When GaZrN2 [C2/m] is calculated with HSE06 (remark: doubtful: the k-mesh, or the interpolation on it, may be too coarse), the highest zone-centre vibration of the computed cell is 577.4 cm⁻¹.
When monoclinic cerium zirconium palladium antimonide CeZrPd2Sb2 [C2/m, No. 12] (uniaxial strain ε = -1.5% along [11-20]) is calculated with PBEsol, the highest zone-centre vibration of the computed cell is 211.6 cm⁻¹, the largest spin moment on one atom is 0.691 μB, the energy relative to the unstrained cell is 1.879 meV/atom and the uniaxial stress, positive in tension is -1.888 GPa.
We ran r2SCAN on rhombohedral gold chromium sulfide AuCrS2 [R-3m, No. 166] (+2% biaxial strain parallel to (10-10)) and found that its highest zone-centre vibration of the computed cell is 406.4 cm⁻¹, its largest spin moment on one atom is 2.890 μB, its energy relative to the unstrained cell is 10.77 meV/atom and its mean in-plane stress, positive in tension is 4.379 GPa.
When tetragonal gadolinium gallium oxide Gd3GaO [P-4m2, No. 115] (in the unit cell of Gd3AlO) is calculated with PBEsol, the highest zone-centre vibration of the computed cell is 414.7 cm⁻¹ and the largest spin moment on one atom is 6.908 μB.
We ran HSE06 on orthorhombic ordered Mg0.75Hg0.25S0.5Se0.5 [Pmm2, No. 25] and found that its highest zone-centre vibration of the computed cell is 342.7 cm⁻¹.
When AgGa2AsTe2 [I-4m2] is calculated with vdW-DF2, the highest zone-centre vibration of the computed cell is 211.2 cm⁻¹.
We ran HSE06 on monoclinic lanthanum lutetium scandium oxide La2LuScO6 [P21/c, No. 14] and found that its highest zone-centre vibration of the computed cell is 649.9 cm⁻¹ and its energy of mixing from LaLuO3 and LaScO3 in the Pnma structure is 7.117 meV/atom.
We ran PBEsol on orthorhombic Ca3SeSi3 [Cmmm, No. 65] and found that its highest zone-centre vibration of the computed cell is 611.2 cm⁻¹.